compound & space group & case & functional & remark & E_f [eV per atom] & measured \\
\hline
MoPtS3Se & Pm, no. 6 & 2D sheet, 1 layer & optB88-vdW & doubtful: it includes the strain energy of another functional's geometry & -0.5 & - \\
HfZr & P-6m2, no. 187 & - & PBEsol & - & 0.0 & - \\
indium nitride & - & - & MACE-MPA-0+D3(BJ) (machine-learned potential) & - & 0.0 & formation enthalpy = -21 kJ/mol (wurtzite, 298 K) \\
AlGa2B3N3As3 & P-62m, no. 189 & - & PBEsol+D3(BJ) & - & 0.1 & - \\
K4SbP2 & Cmcm & - & PET-MAD-S 1.6 (machine-learned potential) & - & -0.5 & - \\
W3Au & Fm-3m & - & AM05 & - & 0.6 & - \\
TiSn3O8 & P3m1, no. 156 & - & PBE & doubtful: it includes the strain energy of another functional's geometry & -1.7 & - \\
Ge2Bi2S5 & Cm, no. 8 & - & r2SCAN & - & -0.3 & - \\